an adatom of Al on free-standing monolayer SnO
functional: r²SCAN+rVV10
remark: the same atoms are lower as another defect; depends on the cell's size; not checked against measurements
binding energy of the free neutral atom to the sheet (positive if bound): 2.39 eV

Si–N bond cleavage in Si(CH₂SiH₃)(OH)₂-NHSiH₃ (SiCN cluster model) by HF with HCl in aqueous solution, 3 extra explicit H2O, [preassociated etchant] = 1 M, associative mechanism
functional: ωB97M-V/C-PCM//B3LYP-D4
remark: this method missed its lab check; ωB97M-V's Si-N barriers are far below those from measured etch rates
Gibbs free energy barrier at 25 °C (largest rise from the reactants or any preceding minimum): 22.8 kJ mol⁻¹
log10 of the Eyring rate constant per bond (s⁻¹) at 25 °C and 1 M preassociated etchant: 8.8

non-crystalline SiO₂ on top of a single MoS₂ monolayer, Mo atom (bonded to 5 S at 2.35 to 2.39 Å; 2.4 Å from the defect's centre; 3.0 Å into the monolayer MoS2 from the other interface) at an S vacancy (charge -1; spin moment 1 μB; 1.5 Å into the monolayer MoS2 from the interface) in a stack
functional: HSE06 ΔSCF on HSE06+D3(BJ) geometries
remark: atoms' shifts narrowly missed their lab check; one small model of the interface; the mean of any spin-split line; includes a wider rearrangement of the stack; atoms move off their sites
Mo 3d binding-energy shift relative to the defect-free monolayer MoS₂ mean line: -0.81 eV

cubic ZrN (zirconium nitride) (space group Fm3̄m), under [111] uniaxial tensile stress
functional: DFT (r2SCAN)
remark: past the first instability in r2SCAN
deformation energy ΔE at 20% strain in tension: 452.0 meV atom⁻¹
deformation energy ΔE at 22.5% strain in tension: 564.2 meV atom⁻¹
deformation energy ΔE at 25% strain in tension: 686.4 meV atom⁻¹
deformation energy ΔE at 27.5% strain in tension: 817.4 meV atom⁻¹
deformation energy ΔE at 30% strain in tension: 956.3 meV atom⁻¹
deformation energy ΔE at 32.5% strain in tension: 1102.2 meV atom⁻¹

Al(hfac)Cl2 adsorbed on Al/Cu-terminated η2-CuAl(001) (axes b < c < a), hfac: hexafluoroacetylacetonate
functional: detailed balance with unit sticking on r²SCAN+rVV10//rev-vdW-DF2
remark: the same calculation in rev-vdW-DF2 missed its lab check on binding energies
log10(kd/s⁻¹) for desorption at 200 °C: -16.3
log10(kd/s⁻¹) for desorption at 300 °C: -10.1
log10(kd/s⁻¹) for desorption at 400 °C: -5.8

tetragonal STO, Mo replacing Ti (MoTi), charge 0, spin 1, about C4h symmetry
functional: PBEsol on HSE06 geometries
remark: some of the distortion may be the host's own
sum of Mo atomic spin populations: 0.88 electrons
sum of O atomic spin populations: 0.29 electrons
sum of Sr atomic spin populations: 0.04 electrons
sum of Ti atomic spin populations: 0.79 electrons

the reaction Al(N(CH3)2)3Cl* → Al(N(CH3)2)2Cl* + N(CH3)2* on Al-terminated NiAl(100)
functional: rev-vdW-DF2
remark: this method puts whole depositions too far uphill
reaction energy for separately adsorbed reactants and products: -0.75 eV

amorphous GaZnO_x (Ga/Zn = 1/2), Zn atom (bonded to 4 O; 2.83 Å from the defect) at interstitial H (charge -1; as a hydroxyl; nearest metals Ga at 2.4 Å, Ga at 2.6 Å, Zn at 2.6 Å, Zn at 2.8 Å and Zn at 3.0 Å)
functional: DFT (r2SCAN)
remark: such values missed their lab check; a learned potential made the glass; metals trap two of the electrons, and in HSE06 such forms are almost never as stable as charge +1
electric quadrupole interaction constant C_Q(⁶⁷Zn): -16.7 MHz
asymmetry parameter of the nuclear quadrupole interaction: 0.12